VRuRhPt [Pmmm]
functional: r2SCAN
distance between the nearest rhodium and platinum atoms: 2.66 Å
distance between the nearest vanadium and ruthenium atoms: 2.66 Å